First-principles data

1. ReTc [P$\bar{6}$m2]: DFT-r2SCAN L* (CIELAB colour) 82, CIELAB a* 0.00, color parameter b* -1, CIELAB chroma C* 1
2. Ta2Nb5Mo [I4/mmm]: DFT-r2SCAN L* (CIELAB colour) 79, CIELAB a* 1, color parameter b* -1, CIELAB chroma C* 1
3. Li3Pb [Fm-3m]: DFT-r2SCAN L* (CIELAB colour) 47, CIELAB a* 54, color parameter b* -33, CIELAB chroma C* 64
4. Ta$_4$AlSiC$_2$ [P$\bar{6}$m2]: DFT-r2SCAN L* (CIELAB colour) 77, CIELAB a* 4, color parameter b* 10, CIELAB chroma C* 11
5. ZrTi$_2$Ni [Cmcm]: DFT-r2SCAN L* (CIELAB colour) 79, CIELAB a* 3, color parameter b* 3, CIELAB chroma C* 4
6. Y6As2P3Se [C2/m]: DFT-r2SCAN L* (CIELAB colour) 64, CIELAB a* 0.00, color parameter b* -1, CIELAB chroma C* 1
7. Cu3Au4Ga2 [C2/m]: DFT-r2SCAN L* (CIELAB colour) 84, CIELAB a* 4, color parameter b* 9, CIELAB chroma C* 10
8. Sr$_2$Au$_4$Al$_3$Sn [P$\bar{4}$m2]: DFT-r2SCAN L* (CIELAB colour) 87, CIELAB a* -2, color parameter b* 8, CIELAB chroma C* 8
9. Rh$_3$GaB [P6$_3$/mmc]: DFT-r2SCAN L* (CIELAB colour) 81, CIELAB a* -1, color parameter b* 8, CIELAB chroma C* 8
10. Ba$_5$Cu$_2$In [I4/mcm]: DFT-r2SCAN L* (CIELAB colour) 79, CIELAB a* -4, color parameter b* 12, CIELAB chroma C* 13
11. Ca$_3$LaIr$_2$ [C2/m]: DFT-r2SCAN L* (CIELAB colour) 75, CIELAB a* 0.00, color parameter b* 3, CIELAB chroma C* 3
12. Ca$_3$ZrNb$_2$N$_6$ [C2/m]: DFT-r2SCAN L* (CIELAB colour) 55, CIELAB a* -7, color parameter b* -12, CIELAB chroma C* 14